Formula	System	Functional	Remark	d_Cl-Hf (new bond, product) [angstrom]
amorphous HfO2 with 6.7 F/nm²	ligand transfer F* + AlCl3 → Cl* + AlFCl2, which hands Cl to a top Hf atom (originally bonded to 5 F and 1 O), A = 1.19 nm² per surface cell	r2SCAN+rVV10	one patch of a glass that a learned potential made; the surface is metastable, as it has a lower form	2.35